Within HSE06+D3(BJ), an ultrathin sheet of In₈S₃Se₃Te₂ (space group Cm) (1L) (remark: doubtful: it includes the strain energy of another functional's geometry) is found to have a formation energy per atom of -0.46 eV per atom.
Within PET-MAD-S 1.6 (machine-learned potential), Cd₂GaLiTe₄ (space group I4̄2m) is found to have a formation energy per atom of -0.68 eV per atom.
Within r2SCAN+D3(BJ), CaZn₁₁ (space group I4₁/amd) (remark: doubtful: it includes the strain energy of another functional's geometry) is found to have a formation energy per atom of -0.20 eV per atom.
MgY₂Zn₄ (space group C2/m) was studied in r2SCAN+D3(BJ)-ATM, where its formation energy per atom equals -0.37 eV per atom.
LiNaPb2Br4Cl2 (space group P1) was studied in GGA-PBEsol, where its formation energy per atom equals -1.34 eV per atom.
Within r2SCAN-L, Ti3Fe (space group Pm-3n) (remark: doubtful: it includes the strain energy of another functional's geometry) is found to have a formation energy per atom of 0.03 eV per atom.
Within LDA, Ag₁₀AsPZn₂ (space group I4/mmm) (remark: doubtful: it includes the strain energy of another functional's geometry) is found to have a formation energy per atom of 0.11 eV per atom.
Al₂As₂B₅N₅ (space group R3m) was studied in HSE06 (remark: doubtful: it includes the strain energy of another functional's geometry), where its formation energy per atom equals -0.42 eV per atom.